First-principles data

When the reaction Si3H8(g) → Si2H5* + SiH3* (dissociative adsorption) at the two atoms of one dimer (bare Si and bare Si) on otherwise H-covered Si(001)-2×1 (2.36 nm² cell) is calculated with transition-state theory on r2SCAN+rVV10 (remark: this method missed its lab check on barriers; a lower path may exist), the log10 of the number of barrier crossings per second per free site from the gas at 1 Torr, 400 °C is 0.2, the log10 of the number of barrier crossings per second per free site from the gas at 1 Torr, 600 °C is 0.4, the log10 of the number of barrier crossings per second per free site from the gas at 1 Torr, 800 °C is 0.5, the log10 of the number of barrier crossings per second per free site from the gas at 1 Torr, 1000 °C is 0.7, the base-10 logarithm of the rate constant (s⁻¹) at 400 °C, with the adsorbed state as the initial state is 8.7 and the base-10 logarithm of the rate constant (s⁻¹) at 600 °C, with the adsorbed state as the initial state is 9.7.